DFT results

potassium copper niobium sulfide (K2CuNbS4) (Fddd, no. 70) by r2SCAN+rVV10 -> stiffness matrix element C44 6.2 GPa, stiffness matrix element C55 7.1 GPa, stiffness matrix element C66 12.8 GPa
LaInPo2 (Amm2, no. 38) by r2SCAN+rVV10 -> first-neighbor distance r(In–Po) 2.95 Å, first-neighbor distance r(La–In) 3.35 Å